formula & space group & theory & result \\
\hline
barium strontium copper oxide Ba$_2$SrCu$_3$O$_6$ & No. 123 & r2SCAN+U & nearest-neighbour bond length d(Cu–O) 1.77 Å; nearest-neighbour bond length d(Sr–O) 2.59 Å; nearest-neighbour bond length d(Ba–O) 2.77 Å \\
rubidium magnesium tin fluoride Rb$_2$MgSnF$_6$ & No. 225 & DFT-r2SCAN & electron effective mass m$_n$* (density of states) 5.1 m₀; effective density of states in the conduction band at 300 K 2.9e+20 per cm³; energy separation to the next conduction band 0.41 eV; hole effective mass 4.1 m₀; hole density-of-states effective mass 14 m₀; valence band effective density of states N$_v$ at 300 K 1.3e+21 per cm³ \\